{"formula": "anti-ThCr2Si2-type BiLa2O2", "xc": "r²SCAN+rVV10", "net spin moment [μ_B/atom]": 0.00}
{"formula": "MoW3Se8", "sg": "P-6m2, hexagonal", "xc": "G0W0 with spin-orbit coupling", "computed electronic band gap [eV]": 1.33}
{"formula": "NbZrSb", "sg": "I4/mmm, tetragonal", "case": "(001) facet", "xc": "r2SCAN", "γ_surf [J/m²]": 1.02}
{"formula": "cubic BaZrO3", "sg": "Pm-3m", "case": "(100) surface, atoms: as cut", "xc": "r²SCAN+rVV10", "remark": "from the mean of two faces 2.0 eV apart", "E_vac − E_VBM (semilocal DFT) [eV]": 4.54, "EA (semi-local DFT) [eV]": 0.81}